DFT results

compound	system	method	remark	initial-state Ta 4f binding-energy shift caused by the defect (one atom 1.8 Å from the defect's centre) [eV]	initial-state Al 2p binding-energy shift caused by the defect (one atom 1.9 Å from the defect's centre) [eV]	initial-state O 1s binding-energy shift caused by the defect (one atom 2.5 Å from the defect's centre, the lower in value of 2 sorts there) [eV]	initial-state O 1s binding-energy shift caused by the defect (one atom 2.5 Å from the defect's centre, the higher in value of 2 sorts there) [eV]	initial-state O 1s binding-energy shift caused by the defect (one atom 2.8 Å from the defect's centre) [eV]	initial-state N 1s binding-energy shift caused by the defect (one atom 2.9 Å from the defect's centre) [eV]
amorphous Al2O3 capacitor with TaN(001) electrodes and 4.8 excess O atoms per nm²	interstitial O (2.0 Å into the amorphous Al2O3 from the electrode's outer plane; nearest its centre are O at 0.0 Å, Ta at 1.8 Å and Al at 1.9 Å) in a stack	PBEsol on r²SCAN geometries	atoms' shifts narrowly missed their lab check; one small model of the interface; the stack has a lower, rebuilt form; includes a wider rearrangement of the stack; atoms move off their sites	-0.09	-0.70	-0.66	-0.31	-0.87	-0.18